compound  case  functional  remark  work function [eV]
TaSe₂ (tantalum diselenide)  ultrathin sheet, two layers, parallel, Se over Se  r²SCAN+rVV10  -  4.81
Mn₂SSe₂  ultrathin sheet, two layers, turned 180°, Se over Se  HSE06  -  5.87
AsCo₂Te₂  ultrathin sheet, two layers, parallel, Te over Te  r²SCAN+D3(BJ)  -  4.72
NpO₂F₂ (neptunyl fluoride)  ultrathin sheet  r²SCAN+rVV10  doubtful  7.58
BiHfTe  ultrathin sheet, two layers, turned 180°, Te over Hf  r2SCAN  -  4.70
InSb₂Se  ultrathin sheet  mBEEF  doubtful  5.69
Ga₂Mn₂Se₅  ultrathin sheet, two layers, parallel, Se over a deeper Se  BEEF-vdW  -  4.31
FeCl₂ (ferrous chloride)  ultrathin sheet, two layers, parallel, Cl over Fe  rev-vdW-DF2  -  5.69
CSeTa₂Te  ultrathin sheet, two layers, parallel, Te over C  r²SCAN+D3(BJ)  doubtful  5.09